DFT results

r²SCAN on HSE06 geometries run on 4H-SiC [P63mc], Si on C's site next to vanadium (V, which isn't a vacancy) on Si's site, 4H polytype, charge +2, spin 1/2, on the hexagonal site of C and the hexagonal site of Si, about Cs symmetry, nucleus: Si with 3 C at 1.77 to 1.92 Å and 1 V at 2.17 Å, 2.17 Å from the atom with the most spin, mean of 3 alike (remark: the isotropic part lacks core polarization) finished: isotropic ²⁹Si hyperfine parameter A_iso = 40.9 MHz, A_dip(²⁹Si) (A∥ = A_iso + 2A_dip) = 3.99 MHz